We ran r2SCAN+rVV10 on hauerite (MnS2) (#205) and found that its ρ_calc is 3.62 g cm⁻³, its ΔE vs. competing phases is 62 meV atom⁻¹ and its energy of cohesion is 3.94 eV per atom. Experiment gives it a density of 3.4816 g/cm³ (hauerite, X-ray).

When La4Cr4O11 (P2/c) is calculated with r2SCAN+U, the ρ_calc is 6.67 g cm⁻³ and the ΔE vs. competing phases is 54 meV atom⁻¹.

When In12CuLa4 (#229) is calculated with r2SCAN, the ρ_calc is 7.52 g cm⁻³, the ΔE vs. competing phases is 15 meV atom⁻¹, the energy of cohesion is 3.39 eV per atom and the Fermi-level density of states is 0.42 per eV per atom.

We ran r2SCAN on VTiSi4 (#123) and found that its ρ_calc is 4.39 g cm⁻³, its ΔE vs. competing phases is 146 meV atom⁻¹, its energy of cohesion is 5.03 eV per atom and its Fermi-level density of states is 0.45 per eV per atom.

When AgTi5Ca (#12) is calculated with r2SCAN, the ρ_calc is 4.59 g cm⁻³, the ΔE vs. competing phases is 63 meV atom⁻¹, the energy of cohesion is 4.08 eV per atom and the Fermi-level density of states is 0.65 per eV per atom.

We ran r2SCAN on Co4Si3 (P21) and found that its ρ_calc is 7.01 g cm⁻³, its ΔE vs. competing phases is 76 meV atom⁻¹, its energy of cohesion is 5.04 eV per atom and its Fermi-level density of states is 0.30 per eV per atom.

When RbPO3 (#1) is calculated with r2SCAN, the ρ_calc is 3.20 g cm⁻³, the ΔE vs. competing phases is 48 meV atom⁻¹ and the energy of cohesion is 4.93 eV per atom.

We ran r2SCAN on Be6BO6N (#160) and found that its ρ_calc is 3.10 g cm⁻³ and its energy of cohesion is 6.32 eV per atom.

We ran r2SCAN on Mn2NbHf (#139) and found that its ρ_calc is 9.30 g cm⁻³, its ΔE vs. competing phases is 125 meV atom⁻¹, its energy of cohesion is 4.83 eV per atom and its Fermi-level density of states is 0.50 per eV per atom.

We ran r2SCAN on Al11Ni12Si (#164) and found that its ρ_calc is 6.11 g cm⁻³, its ΔE vs. competing phases is 1 meV atom⁻¹, its energy of cohesion is 4.83 eV per atom and its Fermi-level density of states is 0.37 per eV per atom.

When Chevrel-phase Mo6NiTe8 (#2) is calculated with r2SCAN, the ρ_calc is 7.58 g cm⁻³, the ΔE vs. competing phases is 95 meV atom⁻¹, the energy of cohesion is 3.96 eV per atom and the Fermi-level density of states is 0.39 per eV per atom.

We ran r2SCAN on Zn3BN3 (#176) and found that its ρ_calc is 4.98 g cm⁻³, its ΔE vs. competing phases is 39 meV atom⁻¹ and its energy of cohesion is 3.94 eV per atom.

We ran r2SCAN on Ti3Mg2 (#63) and found that its ρ_calc is 3.31 g cm⁻³, its ΔE vs. competing phases is 32 meV atom⁻¹, its energy of cohesion is 3.46 eV per atom and its Fermi-level density of states is 0.71 per eV per atom.

We ran r2SCAN+rVV10 on NbTeF2 (#123) and found that its ρ_calc is 6.02 g cm⁻³, its ΔE vs. competing phases is 162 meV atom⁻¹, its energy of cohesion is 4.85 eV per atom and its Fermi-level density of states is 0.32 per eV per atom.

We ran r2SCAN on PtMn3 (#194) and found that its ρ_calc is 10.27 g cm⁻³, its ΔE vs. competing phases is 24 meV atom⁻¹, its energy of cohesion is 4.30 eV per atom and its Fermi-level density of states is 0.48 per eV per atom.

When MnPtO4 (I41md) is calculated with BEEF-vdW, the ρ_calc is 8.29 g cm⁻³ and the Fermi-level density of states is 0.23 per eV per atom.